{"compound": "ScLuSe2", "space_group": "P4/mmm", "method": "DFT (PBEsol)", "C13 [GPa]": 20.63, "C33 [GPa]": 234.9, "C44 [GPa]": 15.85, "Drude plasma energy ħω_p averaged over directions [eV]": 6.335, "ab-plane unscreened plasma frequency [eV]": 6.339, "unscreened plasma frequency along c [eV]": 6.325}
{"compound": "Al4InN4Sb", "space_group": "R3m", "method": "r2SCAN meta-GGA", "mean density of states in a window of roughly ±0.2 eV centred on E_F [states/eV per atom]": 0.101}
{"compound": "KCsS", "space_group": "P42/mmc", "method": "GAM", "bulk modulus [GPa]": 15}
{"compound": "V2YLaO8", "space_group": "I-4m2", "method": "DFT (PBEsol)", "calculated band-gap energy [eV]": 3.0}
{"compound": "VTaW2C2", "space_group": "Cm", "method": "r2SCAN+SOC", "mean density of states in a window of roughly ±0.2 eV centred on E_F [states/eV per atom]": 0.546}
{"compound": "Au2Mg2Cs2Se3S", "space_group": "Cm", "method": "DFT (PBEsol)", "electron effective mass m* [m_e]": 0.38}
{"compound": "Hf4AuSnN2", "space_group": "P-6m2", "method": "r2SCAN+rVV10", "volume [Å^3/atom]": 16}
{"compound": "K3ClBr2", "space_group": "P-3m1", "system": "at a pressure of 1 GPa", "method": "r2SCAN+D4", "volume [Å^3/atom]": 32}
{"compound": "Bi6Mg4O13", "space_group": "Amm2", "method": "DFT-LDA", "remark": "doubtful", "hole eff. mass (directional harmonic avg.) [m_e]": 2.140}
{"compound": "Ag2RbCsBrCl3", "space_group": "Cm", "method": "r2SCAN meta-GGA", "lowest optical phonon frequency at Γ (imaginary shown as negative) [cm^-1]": 30.81}
{"compound": "Au5AgAl", "space_group": "P4/mmm", "method": "HISS+SOC", "calculated band-gap energy [eV]": 0.0}
{"compound": "MoNa2OF5", "space_group": "I4mm", "method": "BEEF-vdW", "lowest optical phonon frequency at Γ (imaginary shown as negative) [cm^-1]": -106.1}
{"compound": "vanadium(V) fluoride (VF5)", "space_group": "P4/n", "method": "r2SCAN+D3(BJ)", "calculated lowest direct bandgap [eV]": 3.756}
{"compound": "InGa4P2As3", "space_group": "R3m", "system": "at 1 GPa", "method": "HSE06 hybrid DFT", "lowest optical phonon frequency at Γ (imaginary shown as negative) [cm^-1]": 44.14}
{"compound": "CuPb2As3", "space_group": "Cc", "system": "-1.5% biaxial strain in the (010) plane", "method": "r2SCAN meta-GGA", "lowest optical phonon frequency at Γ (imaginary shown as negative) [cm^-1]": 32.79}
{"compound": "MgSe", "space_group": "Cm", "method": "HSE06 hybrid DFT", "volume [Å^3/atom]": 26}
{"compound": "HfVW2", "space_group": "Cmmm", "method": "DFT (PBEsol)", "lowest optical phonon frequency at Γ (imaginary shown as negative) [cm^-1]": 80.64, "dimensionless electron–phonon coupling λ_el-ph": 0.686, "mean free path of electrons at 300 K [nm]": 4.933}
{"compound": "aluminium antimonide (AlSb)", "space_group": "Pa-3", "method": "PET-OMAD-S+D3(BJ) (machine-learned potential)", "formation enthalpy [eV per atom]": 0.0, "expt.": "AlSb (F-43m): formation enthalpy -50.2 kJ/mol"}
{"compound": "Sc3As2S", "space_group": "P-3m1", "method": "HSE12", "C33 [GPa]": 167.4, "C44 [GPa]": 78.79, "Hill-averaged Poisson ratio": 0.218, "longitudinal sound velocity v_l (polycrystalline) [km/s]": 6.419, "v_t (polycrystal) [km/s]": 3.855, "Debye temperature from elastic constants [K]": 472.3}
{"compound": "ZrNbSi2Sb2", "space_group": "P4mm", "method": "r2SCAN+SOC", "mean density of states in a window of roughly ±0.2 eV centred on E_F [states/eV per atom]": 0.279}
{"compound": "Al3YO6", "space_group": "R3", "method": "r2SCAN meta-GGA", "calculated lowest direct bandgap [eV]": 5.892}
{"compound": "In2SeI4", "space_group": "I4/mmm", "method": "optB88-vdW", "calculated band-gap energy [eV]": 0.6}
{"compound": "K2Tl2Se3S", "space_group": "Fmm2", "method": "r2SCAN meta-GGA", "mean clamped-ion dielectric constant": 6.292, "n_∞ (orientational average)": 2.508}
{"compound": "Al2In2As3N", "space_group": "Amm2", "method": "r2SCAN+D3(BJ)", "formation enthalpy [eV per atom]": -0.4}
{"compound": "KTlSn2Br6", "space_group": "R3", "method": "r2SCAN meta-GGA", "remark": "without LO-TO splitting", "highest optical phonon frequency at Γ [cm^-1]": 175}
{"compound": "Al5Rh3Cu2", "space_group": "P4/mmm", "method": "r2SCAN meta-GGA", "phonon-limited basal-plane resistivity at 300 K [uOhm cm]": 8.574, "e-ph resistivity at 300 K (I ∥ c) [uOhm cm]": 7.871, "dimensionless electron–phonon coupling λ_el-ph": 0.242, "mean free path of electrons at 300 K [nm]": 25.27}
{"compound": "lanthanum nickel borocarbide (LaNi2B2C)", "space_group": "I4/mmm", "method": "DFT-LDA", "mean density of states in a window of roughly ±0.2 eV centred on E_F [states/eV per atom]": 0.368}
{"compound": "zinc diarsenide (ZnAs2)", "space_group": "P-3m1", "method": "TASK", "mean density of states in a window of roughly ±0.2 eV centred on E_F [states/eV per atom]": 0.326, "average v_F [10⁵ m/s]": 9.501}
{"compound": "Zn2BeS3", "space_group": "Imm2", "method": "HISS+SOC", "calculated lowest direct bandgap [eV]": 4.709}
{"compound": "Ca2LaTaO6", "space_group": "R-3", "method": "DFT-LDA", "calculated band-gap energy [eV]": 3.7}
{"compound": "AuRbS", "space_group": "P-6m2", "method": "DFT (PBEsol)", "mean density of states in a window of roughly ±0.2 eV centred on E_F [states/eV per atom]": 0.064, "C11 [GPa]": 79.27, "C12 [GPa]": 82.62, "C13 [GPa]": 15.04, "C33 [GPa]": 48.56, "C44 [GPa]": 15.24}
{"compound": "AlSr2O3H", "space_group": "I4mm", "method": "HSE06 hybrid DFT", "calculated band-gap energy [eV]": 5.2}